Calculated properties

formula & symmetry & system & method & remark & result \\
\hline
strained Si0.5Ge0.5(001)-(2×1):H, lattice-matched in plane to Si (strain −2.0%) & - & reaction Si2H6(g) + H* → SiH3* + SiH4(g) (exchange with a surface group; the molecule's Si atom gives one of its own H atoms to the leaving group, and takes the surface's) at a surface Si atom, 2.36 nm² cell & transition-state theory on HSE06-D3(BJ)//r2SCAN+rVV10 & not checked against measurements; one random arrangement of the alloy & log10 of the rate in s⁻¹ per unoccupied site for gas-phase reactant at 1 Torr crossing the barrier at 400 °C -7.9; log10 of the rate in s⁻¹ per unoccupied site for gas-phase reactant at 1 Torr crossing the barrier at 600 °C -5.4; log10 of the rate in s⁻¹ per unoccupied site for gas-phase reactant at 1 Torr crossing the barrier at 800 °C -3.9; log10 of the rate in s⁻¹ per unoccupied site for gas-phase reactant at 1 Torr crossing the barrier at 1000 °C -2.8; log10 k_ads→TS (k in s⁻¹) at 400 °C -1.1; log10 k_ads→TS (k in s⁻¹) at 600 °C 2.0 \\
amorphous Ga-Zn oxide (Ga:Zn = 1:1) & - & Ga atom (neighbours O at 1.81, 1.83, 1.85 and 1.92 Å; nearest metal Zn at 2.78 Å; 3.01 Å from the defect) at interstitial H (charge 0; as H on metal; nearest metals Zn at 1.7 Å, Zn at 2.0 Å, Ga at 3.0 Å, Ga at 3.1 Å and Ga at 3.1 Å) & HSE06 on r2SCAN geometries & a learned potential made the glass; this form is never the stable one in HSE06 & s-channel spin population in the atom's projector augmented-wave sphere -0.001 electrons; p-electron spin moment of the atom within its PAW sphere -0.002 electrons; local d spin magnetization in the PAW sphere 0.001 electrons \\
isolated Al⁰–Pd⁰ atom pair & - & lowest electronic state found, head-on collision, by centre-of-mass energy & scalar-relativistic CCSD(T) & not checked against measurements & turning-point distance for a collision energy of 1 eV 1.671 Å; turning-point distance for a collision energy of 3 eV 1.593 Å; turning-point distance for a collision energy of 10 eV 1.435 Å; turning-point distance for a collision energy of 30 eV 1.235 Å; turning-point distance for a collision energy of 100 eV 0.994 Å; turning-point distance for a collision energy of 300 eV 0.756 Å \\
Pmn21-HfO2 (polar orthorhombic) as a freestanding (011) slab 5 cation layers thick & - & indexed on a 3.4 × 5.1 × 3.8 Å cell, with 2 H2O taken up on each face per 43 Å² cell, faces named by its polarization as cut & LDA on r2SCAN+rVV10 geometries & not checked against measurements; the film left that phase as it relaxed, and what it became depends on the search & slab energy in excess of the bulk crystal and free H2O at 0 K, divided by the total area of both surfaces -0.156 J/m2; E_form from bulk monoclinic P21/c and free molecular H2O at 0 K 58.7 meV per cation \\
reaction cyclo[C(CH2CH3)(Si)CHCHCHCH]* → (EtCp)* + Si* on Ni/Si-terminated NiSi(010) (axes b < a < c) & - & - & harmonic transition-state theory on optB88-vdW//rev-vdW-DF2 & the same calculation in rev-vdW-DF2 missed its lab check on barriers & log10 of the forward rate constant in s⁻¹ at 200 °C 8.4; log10 of the forward rate constant in s⁻¹ at 300 °C 9.3; log10 of the forward rate constant in s⁻¹ at 400 °C 10.0; log10 of the reverse rate constant in s⁻¹ at 300 °C, per site at unit coverages 5.6 \\
amorphous oxide with a metal composition of In:Ga:Zn = 4:2:3 & - & O atom (bonded to 1 In and 3 Zn; 3.53 Å from the defect) at interstitial H (charge -1; as a hydroxyl; nearest metals In at 2.6 Å, In at 2.7 Å, In at 2.8 Å, In at 2.8 Å and Zn at 3.1 Å) & LAK on r2SCAN geometries & such values missed their lab check; a learned potential made the glass; it may ionize in a larger cell; metals trap two of the electrons, and in HSE06 such forms are almost never as stable as charge +1; includes a lasting rearrangement of the glass & C_Q (e²qQ/h) of ¹⁷O 2.88 MHz \\
the reaction Al(CH3)* + H* → Al* + CH4* on Mo(321) & - & - & harmonic transition-state theory on RPBE//rev-vdW-DF2 & a lower path, on which other bonds change too, may exist & base-10 logarithm of the per-site forward rate constant in s⁻¹ at 200 °C and unit coverages -4.6; base-10 logarithm of the per-site forward rate constant in s⁻¹ at 300 °C and unit coverages -1.4; base-10 logarithm of the per-site forward rate constant in s⁻¹ at 400 °C and unit coverages 0.9; log10 of the reverse rate constant in s⁻¹ at 300 °C, per site at unit coverages 1.3 \\
ZrHfO4 & Pc & interstitial germanium atom (Ge_i), an ordered alloy, in the lowest form on its migration path & DFT (r2SCAN) & a rival form or path lies close; not checked against measurements & lowest principal value of the force dipole tensor at defect charge q = 0 (positive when it dilates the crystal) 8.6 eV; median of the three elastic dipole tensor eigenvalues for the defect with charge 0 (positive when the crystal tends to expand) 20.8 eV; elastic dipole tensor, max. principal value (q = 0, > 0 for expansion) 32.8 eV \\
amorphous Si3N4 surface with 4.3 NH2 nm⁻² and 4.3 NH nm⁻² & - & reaction N-H* + Si3H8 → N-SiH2(SiH3)* + SiH4, 1.16 nm² cell & r2SCAN+rVV10 & not checked against measurements; its edge-sharing tetrahedra may be unusually reactive; one patch of a glass that a learned potential made; other bonds change too; the slab has a lower form & E(adsorbed products) − E(separated reactants) -1.04 eV; ΔE, separated reactants → separated products -0.73 eV; E_des of the gaseous product 0.31 eV \\
gas-phase reaction SeH(OtBu) → SeH(OH) + Me2C=CH2 & - & - & transition-state theory on ωB97M-V//PBE0-D3(BJ) & not checked against measurements & log10 k_uni (s⁻¹) in the high-pressure limit at 200 °C -11.2; log10 k_uni (s⁻¹) in the high-pressure limit at 300 °C -6.8; log10 k_uni (s⁻¹) in the high-pressure limit at 400 °C -3.7 \\
amorphous oxide of Ga and Zn in the atomic ratio 1:2 & - & O atom (bonded to 2 Ga and 2 Zn at 1.86 to 2.15 Å), defect-free, quenched sample 1 & DFT (r2SCAN) & such values missed their lab check; a learned potential made the glass; the sign means little, as η is near 1 & C_Q (e²qQ/h) of ¹⁷O -2.05 MHz; EFG asymmetry parameter η 0.90 \\
clean (111) surface of iridium & - & Cl atom (bonded to Zr, and to Ir of the surface; one of 3 alike) of intact adsorbed ZrCl4, coverage 0.98 per nm² & r2SCAN ΔSCF on r2SCAN+rVV10 geometries & its lab check passed, but had no case like this & Cl 2p3/2 core-level binding energy relative to E_F (calibrated against one experimental peak) 198.26 eV \\